Calculated properties

## SrIn2Ag [No. 123]
r²SCAN results
density of states N(E) averaged over approximately E_F ± 0.4 eV: 0.346 states/eV per atom

## bcc Nb, Sn_Nb, 1 in 32
PBE results
density of states N(E) averaged over approximately E_F ± 0.4 eV: 1.246 states/eV per atom

## Ta2VN3 [No. 174], Nb_Ta (6-fold site), under -2.25% of biaxial strain in the (0001) plane, 16.7% Nb
PBE results
remark: doubtful
density of states N(E) averaged over approximately E_F ± 0.4 eV: 0.187 states/eV per atom

## SnGeCSi5 [No. 8]
GFN1-xTB (tight binding) results
density of states N(E) averaged over approximately E_F ± 0.4 eV: 0.169 states/eV per atom
maximum zone-centre phonon frequency ω_max of the modelled cell: 633.5 cm^-1

## W2GeSi3 [No. 8], Ga_Ge, 25% Ga
LAK results
density of states N(E) averaged over approximately E_F ± 0.4 eV: 0.185 states/eV per atom

## CuNi2O4 [No. 227]
PBEsol results
remark: doubtful
density of states N(E) averaged over approximately E_F ± 0.4 eV: 0.569 states/eV per atom
DOS spin polarization near E_F: 37.89 %

## A15 Cr3Si, Ga_Si, 1 in 8
PBEsol results
density of states N(E) averaged over approximately E_F ± 0.4 eV: 0.674 states/eV per atom

## TiNbCo4 [No. 216]
LDA results
density of states N(E) averaged over approximately E_F ± 0.4 eV: 1.404 states/eV per atom

## NiAs-type RhTe, N_i^0, 32-atom cell
PBE results
density of states N(E) averaged over approximately E_F ± 0.4 eV: 0.617 states/eV per atom

## PtSe2 [Pa-3]
PBEsol results
density of states N(E) averaged over approximately E_F ± 0.4 eV: 0.584 states/eV per atom

## Li2AuP [No. 194], Mg_Au, 12.5% Mg
revPBE results
density of states N(E) averaged over approximately E_F ± 0.4 eV: 0.105 states/eV per atom

## Si2CGe [No. 160]
PBEsol results
density of states N(E) averaged over approximately E_F ± 0.4 eV: 0.218 states/eV per atom

## Co3ZnSi5 [No. 156], Si_Zn^0, 36-atom cell
AM05 results
density of states N(E) averaged over approximately E_F ± 0.4 eV: 0.471 states/eV per atom

## VTaC2 [No. 166]
PBEsol results
density of states N(E) averaged over approximately E_F ± 0.4 eV: 0.417 states/eV per atom

## Hf4SiCN2 [No. 12], C_i^0, 24-atom cell
PBE results
density of states N(E) averaged over approximately E_F ± 0.4 eV: 0.299 states/eV per atom

## WMoAgAl5 [No. 123], In_Ag, 1 in 4
LDA results
remark: doubtful: the average over energy may be far from the value at the Fermi level itself, and can even change the other way
density of states N(E) averaged over approximately E_F ± 0.4 eV: 0.297 states/eV per atom

## MoAl2 [No. 123], Al_Mo^0, 36-atom cell
r²SCAN results
density of states N(E) averaged over approximately E_F ± 0.4 eV: 0.362 states/eV per atom

## SnSi4C3Ge2 [Cm], neutral Si vacancy (site 3 of 4), 30-atom cell
WC results
density of states N(E) averaged over approximately E_F ± 0.4 eV: 0.256 states/eV per atom

## Sn2CdSeTe2 [No. 156]
PBE results
density of states N(E) averaged over approximately E_F ± 0.4 eV: 0.155 states/eV per atom

## NbMo2 [No. 164], Ta_Nb, 11.1% Ta
PBEsol results
density of states N(E) averaged over approximately E_F ± 0.4 eV: 0.557 states/eV per atom

## Cu2As [No. 129], Cu_i^0, 24-atom cell
PBE results
density of states N(E) averaged over approximately E_F ± 0.4 eV: 0.303 states/eV per atom

## Mo3Ir [Pm-3n]
LDA results
density of states N(E) averaged over approximately E_F ± 0.4 eV: 1.077 states/eV per atom

## LaRu3Ge2 [No. 191]
LDA results
density of states N(E) averaged over approximately E_F ± 0.4 eV: 0.889 states/eV per atom

## TaSiC2 [R3m], Sb substituting for Si, 1 in 16
rev-vdW-DF2 results
density of states N(E) averaged over approximately E_F ± 0.4 eV: 0.327 states/eV per atom